First-principles data

## Hg4SSe3 in Pmmm
DFT-PBEsol results
formation energy per atom: -0.10 eV atom⁻¹